First-principles data

SrSe3 in P-42_1m by r2SCAN+rVV10 -> crystal density 5.26 g/cm3, decomposition energy (negative if stable) 32 meV atom⁻¹, cohesive energy 3.67 eV per atom
AZTS in Pm by HSE06 -> theoretical E_g 0.96 eV
osmium diantimonide in Pnnm by r2SCAN+rVV10 -> theoretical E_g 0.50 eV [experimental value: band gap 0.2 eV]
AgCaI3(10-14) in R-3 by r2SCAN -> surface formation energy 0.12 J m-2
AgVO3 in Fmmm by r2SCAN -> crystal density 4.26 g/cm3, decomposition energy (negative if stable) 98 meV atom⁻¹, cohesive energy 4.97 eV per atom [experimental value: AgVO3 (orthorhombic): density 5200 kg/m³, or 5.2 g/cm³]
CuAgSrSiTe4 in P3_1, temperature: 300 by Boltzmann equation in the hybrid HSE06 -> mean phonon Γ/ω (HSE06, 300 K) 11.7 %
HfYN2 in Fd-3m by r2SCAN -> bulk elastic modulus 224 GPa
Ni5O8 in P2/m by r2SCAN+U -> average volume per atom 10.2 A^3/atom